Calculated properties

Q: What does r2SCAN+rVV10 give for the non-polar Pbcn phase of HfO2 with 3.12% of the cations replaced by Mg and 1.56% of the O sites vacant for charge compensation (+3% biaxial strain relative to the polar phase's (111) plane, lowest-energy orientation for this phase, one Hf31MgO63 SQS cell)?
A: The effective coordination number of magnesium is 4.9, the average bond length of Mg is 2.039 Å, the effective coordination number of hafnium is 5.8, the average bond length of Hf is 2.086 Å, the effective coordination number of oxygen is 2.9 and the average bond length of O is 2.086 Å.

Task: estimate the r2SCAN+rVV10 result for MgO in the rock-salt structure with Be occupying 4 of the 16 Mg sites in the cell (one SQS realization, (001) film biaxially strained by +2%, symmetry P1) (remark: not checked against measurements).
Answer: Mg effective coordination number 5.7, greatest distance of any Mg atom from its ideal site 0.27 Å and greatest distance of any O atom from its ideal site 0.31 Å

Q: What does r2SCAN+rVV10 give for Mg-substituted polar orthorhombic ZrO2 with Mg on 3.12% of cation sites and 1.56% of the O sites vacant to compensate it (-3% biaxial strain relative to the polar phase's (001) plane, lowest-energy orientation for this phase, one Zr31MgO63 SQS cell)?
A: The effective coordination number of magnesium is 5.5, the average bond length of Mg is 2.103 Å, the effective coordination number of zirconium is 6.7, the average bond length of Zr is 2.134 Å, the effective coordination number of oxygen is 3.4 and the average bond length of O is 2.132 Å.

Q: What does r2SCAN+rVV10 give for Mg-substituted polar orthorhombic ZrO2 with Mg on 9.38% of cation sites and 4.69% of the O sites vacant to compensate it (fully relaxed, single Zr29Mg3O61 SQS) (remark: a more distorted form of the stress-free polar phase is lower)?
A: The effective coordination number of magnesium is 5.2, the average bond length of Mg is 2.081 Å, the effective coordination number of zirconium is 6.5, the average bond length of Zr is 2.136 Å, the effective coordination number of oxygen is 3.4 and the average bond length of O is 2.133 Å.

Task: estimate the r2SCAN+rVV10 result for wurtzite ZnO with Mg on 58.3% of the cation sites (stress-free, one quasi-random Mg28Zn20O48 cell).
Answer: effective coordination number of magnesium 4.0, average bond length of Mg 1.964 Å, effective coordination number of zinc 4.0, average bond length of Zn 1.975 Å, effective coordination number of oxygen 4.0 and average bond length of O 1.968 Å

Q: What does r2SCAN+rVV10 give for Mg-substituted polar orthorhombic Hf0.5Zr0.5O2 with Mg on 3.12% of cation sites and 1.56% of the O sites vacant to compensate it (+1% biaxial strain relative to the polar phase's (111) plane, lowest-energy orientation for this phase, one Zr16Hf15MgO63 SQS cell)?
A: The effective coordination number of magnesium is 5.4, the average bond length of Mg is 2.113 Å, the effective coordination number of hafnium is 6.7, the average bond length of Hf is 2.134 Å, the effective coordination number of zirconium is 6.6 and the average bond length of Zr is 2.148 Å.

Task: estimate the r2SCAN+rVV10 result for rutile-phase TiO2 containing 4 Mg and 8 Ta in place of Ti atoms per 12 formula units (stress-free P42/mnm cell, most stable atomic arrangement found) (remark: not checked against measurements).
Answer: Mg effective coordination number 6, greatest distance of any Mg atom from its ideal site 0.00 Å and greatest distance of any O atom from its ideal site 0.09 Å

Q: What does r2SCAN+rVV10 give for O-deficient, Mg-doped monoclinic HfO2 (P21/c), 6.25% of cation sites holding Mg and 3.12% of O sites empty for charge neutrality (fully relaxed, single Hf30Mg2O62 SQS)?
A: The effective coordination number of magnesium is 5.7, the average bond length of Mg is 2.104 Å, the effective coordination number of hafnium is 6.6, the average bond length of Hf is 2.119 Å, the effective coordination number of oxygen is 3.4 and the average bond length of O is 2.120 Å.

Q: What does r2SCAN+rVV10 give for O-deficient, Mg-doped monoclinic ZrO2 (P21/c), 6.25% of cation sites holding Mg and 3.12% of O sites empty for charge neutrality (+2% biaxial strain relative to the polar phase's (111) plane, lowest-energy orientation for this phase, one Zr30Mg2O62 SQS cell)?
A: The effective coordination number of magnesium is 5.7, the average bond length of Mg is 2.111 Å, the effective coordination number of zirconium is 6.6, the average bond length of Zr is 2.135 Å, the effective coordination number of oxygen is 3.4 and the average bond length of O is 2.132 Å.

Task: estimate the r2SCAN+rVV10 result for MgO in the rock-salt structure with Be occupying 2 of the 16 Mg sites in the cell (single SQS, (111) film coherently strained to VN, space group P1) (remark: not checked against measurements).
Answer: Mg effective coordination number 5.9, greatest distance of any Mg atom from its ideal site 0.10 Å and greatest distance of any O atom from its ideal site 0.18 Å

Q: What does r2SCAN+rVV10 give for HfO2 + 9.38 at.% Mg (cation basis), orthorhombic Pbca, antipolar, with 4.69% of O sites empty to balance the dopant charge (fully relaxed, single Hf29Mg3O61 SQS)?
A: The effective coordination number of magnesium is 5.6, the average bond length of Mg is 2.119 Å, the effective coordination number of hafnium is 6.6, the average bond length of Hf is 2.121 Å, the effective coordination number of oxygen is 3.4 and the average bond length of O is 2.122 Å.

Q: What does r2SCAN+rVV10 give for t-Hf0.5Zr0.5O2:Mg (P42/nmc) with 6.25% Mg on the cation sublattice and 3.12% charge-compensating V_O on the O sublattice (fully relaxed, single Hf15Zr15Mg2O62 SQS)?
A: The effective coordination number of magnesium is 5.0, the average bond length of Mg is 2.061 Å, the effective coordination number of hafnium is 6.5, the average bond length of Hf is 2.126 Å, the effective coordination number of zirconium is 6.9 and the average bond length of Zr is 2.158 Å.

Q: What does r2SCAN+rVV10 give for perovskite SrHfO3 with 1 Mg for Sr in 8 formula units (stress-free, space group Pm) (remark: not checked against measurements)?
A: The Mg effective coordination number is 4, the greatest distance of any Mg atom from its ideal site is 0.81 Å, the average Hf bond length is 2.079 Å, the smallest nearest-neighbor distance around Hf is 2.032 Å, the Hf effective coordination number is 6 and the greatest distance of any Hf atom from its ideal site is 0.10 Å.

Q: What does r2SCAN+rVV10 give for polar orthorhombic (Pca21) ZrO2 with Mg on 3.12% of the cation sites and Mo on 3.12% of the cation sites (stress-free, one quasi-random Zr30MgMoO64 cell)?
A: The effective coordination number of magnesium is 6.2, the average bond length of Mg is 2.164 Å, the effective coordination number of zirconium is 6.7, the average bond length of Zr is 2.142 Å, the effective coordination number of molybdenum is 6.0 and the average bond length of Mo is 1.956 Å.

Task: estimate the r2SCAN+rVV10 result for t-Hf0.5Zr0.5O2:Mg (P42/nmc) with 9.38% Mg on the cation sublattice and 4.69% charge-compensating V_O on the O sublattice (fully relaxed, single Zr15Hf14Mg3O61 SQS).
Answer: effective coordination number of magnesium 5.6, average bond length of Mg 2.122 Å, effective coordination number of hafnium 6.7, average bond length of Hf 2.129 Å, effective coordination number of zirconium 6.8 and average bond length of Zr 2.157 Å

Q: What does r2SCAN+rVV10 give for Mg-doped wurtzite ZnO with Mg on 66.7% of cation sites (fully relaxed, single Mg32Zn16O48 SQS)?
A: The effective coordination number of magnesium is 4.0, the average bond length of Mg is 1.965 Å, the effective coordination number of zinc is 4.0, the average bond length of Zn is 1.976 Å, the effective coordination number of oxygen is 4.0 and the average bond length of O is 1.969 Å.

Task: estimate the r2SCAN+rVV10 result for perovskite SrHfO3 with 1 Mg for Hf and 2 Nb for Hf in 8 formula units (lowest arrangement found, stress-free, space group P-1) (remark: not checked against measurements).
Answer: Mg effective coordination number 5.9, greatest distance of any Mg atom from its ideal site 0.00 Å, average Nb bond length 1.988 Å, smallest nearest-neighbor distance around Nb 1.949 Å, Nb effective coordination number 6 and greatest distance of any Nb atom from its ideal site 0.00 Å

Task: estimate the r2SCAN+rVV10 result for rock-salt MgO with 2 Be for Mg in 16 formula units (one quasi-random cell, (001) film at 0% biaxial strain, space group Cm) (remark: not checked against measurements).
Answer: Mg effective coordination number 5.9, greatest distance of any Mg atom from its ideal site 0.12 Å and greatest distance of any O atom from its ideal site 0.20 Å

Task: estimate the r2SCAN+rVV10 result for (Mg + F)-doped rutile TiO2 (8-f.u. cell, 1 Ti replaced with Mg, 2 O replaced with F) (stress-free C2/m cell, most stable atomic arrangement found) (remark: not checked against measurements).
Answer: Mg effective coordination number 6, greatest distance of any Mg atom from its ideal site 0.00 Å, greatest distance of any O atom from its ideal site 0.08 Å and greatest distance of any F atom from its ideal site 0.06 Å